DFT results

- CaCP2 (R-3m): PBEsol hole mass (harmonic mean over directions) 0.209 m_e, elastic constant C11 35.87 GPa, elastic constant C12 27.79 GPa, elastic constant C13 29.42 GPa, elastic constant C33 67.54 GPa
- Li3S4Ta (P-43m, No. 215): PBEsol hole mass (harmonic mean over directions) 1.976 m_e, shear modulus (Hill average) 6.64 GPa, Young's modulus (Hill average) 16.70 GPa, elastic constant C11 31.76 GPa, elastic constant C12 1.38 GPa
- GaLaOSe2 (Pbcm, No. 57): HSE12s+SOC hole mass (harmonic mean over directions) 0.460 m_e
- CaMgS2 (P4/mmm, No. 123): TASK hole mass (harmonic mean over directions) 0.557 m_e
- strontium thioaluminate (I422, No. 97): SG4 (remark: doubtful) hole mass (harmonic mean over directions) 1.344 m_e
- BeHgS2 (R3m, No. 160): r2SCAN hole mass (harmonic mean over directions) 0.408 m_e, shear modulus (Hill average) 29.14 GPa, Young's modulus (Hill average) 76.81 GPa, Poisson's ratio (Hill average) 0.318, longitudinal speed of sound in a polycrystal 4.351 km/s
- As4Ca2Cs4MgZn (I-42m, No. 121): SOGGA (remark: doubtful) hole mass (harmonic mean over directions) 0.981 m_e
- Ba2Cl6Mg (P-62m, No. 189): r2SCAN hole mass (harmonic mean over directions) 1.368 m_e